Simulation summary

N_O defect in a-In-Ga-Zn-O with a cation ratio of In:Ga:Zn = 4:1:1, O site originally coordinated by Zn (2.02 Å) and three In (2.16, 2.16 and 2.39 Å); DFT-HSE06 (remark: a learned potential made the glass; not checked against measurements, and a related check on crystals missed; one site in one model); V_O filling energy per ½N2 (charge 0 vacant, -1 occupied, εF at the CBM, negative if energy is released): 0.65 eV; V_O filling energy per ½N2 (charge +2 vacant, -1 occupied, εF at the CBM, negative if energy is released): 1.15 eV
N on O's site in amorphous InGaZnO4 of low density (5.24 g/cm³), at an O site originally bonded to Ga at 1.86 Å, Ga at 1.88 Å, Zn at 2.04 Å; DFT-HSE06 (remark: a learned potential made the glass; not checked against measurements, and a related check on crystals missed; one site in one model); V_O filling energy per ½N2 (charge 0 vacant, -1 occupied, εF at the CBM, negative if energy is released): -0.30 eV; V_O filling energy per ½N2 (charge +2 vacant, -1 occupied, εF at the CBM, negative if energy is released): 0.16 eV
N-for-O substitution in amorphous In-Ga oxide with 1 In to every 2 Ga, first shell of the O site before the defect is introduced: Ga at 1.78 Å, In at 2.05 and 2.12 Å; DFT-r2SCAN (remark: a learned potential made the glass; not checked against measurements, and a related check on crystals missed; one site in one model); V_O filling energy per ½N2 (charge 0 vacant, -1 occupied, εF at the CBM, negative if energy is released): 0.98 eV; V_O filling energy per ½N2 (charge +2 vacant, -1 occupied, εF at the CBM, negative if energy is released): -0.20 eV
F-for-O substitution in amorphous Ga-Zn oxide with 1 Ga to every 2 Zn, O site originally coordinated by Ga (1.89 Å) and three Zn (1.96, 2.01 and 2.02 Å); DD-PBE0 (remark: a learned potential made the glass; not checked against measurements; one site in one model); V_O filling energy per ½F2 (charge 0 vacant, +1 occupied, εF at the CBM, negative if energy is released): -3.87 eV; V_O filling energy per ½F2 (charge +2 vacant, +1 occupied, εF at the CBM, negative if energy is released): -5.40 eV
F-for-O substitution in amorphous In-Zn oxide with 1 In to every 2 Zn, at the oxygen site bound to zinc at 1.95 and 2.03 Å and to indium at 2.12 and 2.51 Å prior to defect formation; HISS (remark: a learned potential made the glass; not checked against measurements; one site in one model); V_O filling energy per ½F2 (charge 0 vacant, +1 occupied, εF at the CBM, negative if energy is released): -4.58 eV; V_O filling energy per ½F2 (charge +2 vacant, +1 occupied, εF at the CBM, negative if energy is released): -4.93 eV
F-for-O substitution in amorphous In-Ga oxide with 1 In to every 5 Ga, O site, d(Ga–O) = 1.84, 1.87 Å and d(In–O) = 2.09 Å in the defect-free cell; HSE06 (relaxed in HSE06) (remark: a learned potential made the glass; not checked against measurements; one site in one model; includes a lasting rearrangement of the glass); V_O filling energy per ½F2 (charge 0 vacant, +1 occupied, εF at the CBM, negative if energy is released): -4.04 eV; V_O filling energy per ½F2 (charge +2 vacant, +1 occupied, εF at the CBM, negative if energy is released): -5.60 eV
F-for-O substitution in amorphous In-Zn oxide with 1 In to every 3 Zn, O site originally coordinated by three In (2.08, 2.11, 2.35 Å) and one Zn (2.15 Å); DD-PBE0 (remark: a learned potential made the glass; not checked against measurements; one site in one model); V_O filling energy per ½F2 (charge 0 vacant, +1 occupied, εF at the CBM, negative if energy is released): -3.70 eV; V_O filling energy per ½F2 (charge +2 vacant, +1 occupied, εF at the CBM, negative if energy is released): -3.81 eV
Cl_O defect in a-In-Ga-Zn-O with a cation ratio of In:Ga:Zn = 5:1:3, O site originally coordinated by Zn (2.10 Å) and three In (2.10, 2.12 and 2.33 Å); DFT-HSE06 (remark: a learned potential made the glass; not checked against measurements; one site in one model); V_O filling energy per ½Cl2 (charge 0 vacant, +1 occupied, εF at the CBM, negative if energy is released): -1.85 eV; V_O filling energy per ½Cl2 (charge +2 vacant, +1 occupied, εF at the CBM, negative if energy is released): -1.41 eV
F on O's site in amorphous In-Ga-Zn oxide (In:Ga:Zn = 1:3:6), at an O site originally bonded to Zn at 1.97 Å, Zn at 1.97 Å, Zn at 1.98 Å, Zn at 2.07 Å; DFT-r2SCAN (remark: a learned potential made the glass; not checked against measurements; one site in one model); V_O filling energy per ½F2 (charge 0 vacant, +1 occupied, εF at the CBM, negative if energy is released): -4.63 eV; V_O filling energy per ½F2 (charge +2 vacant, +1 occupied, εF at the CBM, negative if energy is released): -4.65 eV
F on O's site in amorphous Ga2O3, at an O site originally bonded to Ga at 1.83 Å, Ga at 1.91 Å, Ga at 1.92 Å; DFT-r2SCAN (remark: a learned potential made the glass; not checked against measurements; one site in one model); V_O filling energy per ½F2 (charge 0 vacant, +1 occupied, εF at the CBM, negative if energy is released): -3.94 eV; V_O filling energy per ½F2 (charge +2 vacant, +1 occupied, εF at the CBM, negative if energy is released): -4.73 eV
F_O defect in a-In-Ga-Zn-O with a cation ratio of In:Ga:Zn = 2:1:2, first shell of the O site before the defect is introduced: Zn at 1.97 Å, In at 2.04 and 2.09 Å; DFT-r2SCAN (remark: a learned potential made the glass; not checked against measurements; one site in one model); V_O filling energy per ½F2 (charge 0 vacant, +1 occupied, εF at the CBM, negative if energy is released): -5.09 eV; V_O filling energy per ½F2 (charge +2 vacant, +1 occupied, εF at the CBM, negative if energy is released): -5.03 eV
F on O's site in amorphous In-Zn oxide (In:Zn = 1:5), at an O site originally bonded to Zn at 2.02 Å, Zn at 2.04 Å, Zn at 2.05 Å, In at 2.30 Å; DFT-r2SCAN (remark: a learned potential made the glass; not checked against measurements; one site in one model); V_O filling energy per ½F2 (charge 0 vacant, +1 occupied, εF at the CBM, negative if energy is released): -5.11 eV; V_O filling energy per ½F2 (charge +2 vacant, +1 occupied, εF at the CBM, negative if energy is released): -4.53 eV
F-for-O substitution in amorphous In-Zn oxide with 1 In to every 1 Zn, averaged across sites; HSE06 (relaxed in HSE06) (remark: a learned potential made the glass; not checked against measurements); V_O filling energy per ½F2 (charge +2 vacant, +1 occupied, εF at the CBM, negative if energy is released): -4.25 eV
F_O defect in a-In-Ga-Zn-O with a cation ratio of In:Ga:Zn = 1:4:1, O site, d(Ga–O) = 1.82, 1.83 Å and d(Zn–O) = 2.02 Å in the defect-free cell; DFT-r2SCAN (remark: a learned potential made the glass; not checked against measurements; one site in one model); V_O filling energy per ½F2 (charge 0 vacant, +1 occupied, εF at the CBM, negative if energy is released): -3.95 eV; V_O filling energy per ½F2 (charge +2 vacant, +1 occupied, εF at the CBM, negative if energy is released): -5.20 eV
Cl_O defect in a-In-Ga-Zn-O with a cation ratio of In:Ga:Zn = 2:3:1, O site, d(Ga–O) = 1.85, 2.02 Å and d(In–O) = 2.09 Å in the defect-free cell; HISS (remark: a learned potential made the glass; not checked against measurements; one site in one model); V_O filling energy per ½Cl2 (charge 0 vacant, +1 occupied, εF at the CBM, negative if energy is released): -1.49 eV; V_O filling energy per ½Cl2 (charge +2 vacant, +1 occupied, εF at the CBM, negative if energy is released): -1.77 eV
Cl on O's site in amorphous In-Zn oxide (In:Zn = 2:1), mean over sites; DFT-r2SCAN (remark: a learned potential made the glass; not checked against measurements); V_O filling energy per ½Cl2 (charge +2 vacant, +1 occupied, εF at the CBM, negative if energy is released): -1.43 eV